## Ga2AsN (Cm), (010) surface, 16.0 Å film
PET-MAD-S 1.6 (machine-learned potential) results
surface energy: 0.60 J/m2

## GeSi2 (P1), point defect Ga_Si (site 4 of 8), 1 in every 16 substituted
GFN1-xTB (tight binding) results
calculated gap between filled and empty levels: 0.000 eV